Task: estimate the r²SCAN result for BaO6Sr2 (P-1).
Answer: mean atomic volume 15.1 Å³ per atom